DFT results

DFT-HSE06 run on tetragonal Ge2Sb2SnTe2Zn3 in #119 finished: computed lowest direct bandgap = 0.17 eV, computed Eg (with SOC) = 0.00 eV
DFT-r2SCAN run on Sr3Lu2Fe2Nb2As2N6S in I4mm finished: bulk elastic modulus = 99 GPa
r2SCAN+U run on V3O4 in C2/c finished: shear modulus μ = 61 GPa, Young's modulus E = 166 GPa
r2SCAN+rVV10 run on Co2NbN2 in C2/m finished: net magnetic moment μ = 0.0 μ_B/atom
DFT-r2SCAN run on tetragonal BBeInS4 in #82 finished: density ρ = 3.48 g/cm^3, cohesive energy = 4.20 eV atom⁻¹
HSE06+D3 run on monoclinic Au2O3SSe3 in #11 finished: computed lowest direct bandgap = 1.67 eV, density ρ = 7.11 g/cm^3
r2SCAN+U run on orthorhombic Cu2La2O5 in #55 finished: bulk elastic modulus = 133 GPa
DFT-r2SCAN run on orthorhombic Lu2O5Sr2 in #55 finished: computed energy gap = 3.7 eV
r2SCAN+rVV10 run on monoclinic AgNa7Pd4SeTe7 in #8 finished: density ρ = 5.42 g/cm^3, cohesive energy = 3.17 eV atom⁻¹
r2SCAN+U run on orthorhombic NbO5Ti2 in #29 finished: formation energy per atom = -3.1 eV atom⁻¹
DFT-r2SCAN run on orthorhombic ordered AuGa1.5Al0.5 in #20 finished: net magnetic moment μ = 0.0 μ_B/atom
r2SCAN+rVV10 run on orthorhombic O5SiSn3 in #26 finished: formation energy per atom = -1.9 eV atom⁻¹
r2SCAN+rVV10 run on NiSb2Te5 in I4/mmm finished: formation energy per atom = 0.1 eV atom⁻¹
r2SCAN+U run on cubic Mg3O4V in #221 finished: formation energy per atom = -2.8 eV atom⁻¹
r2SCAN+U+rVV10 run on Ni3SnO5 in C2 finished: atomic volume = 11 Å^3/atom
DFT-r2SCAN run on monoclinic Mg2O in #11 finished: atomic volume = 14 Å^3/atom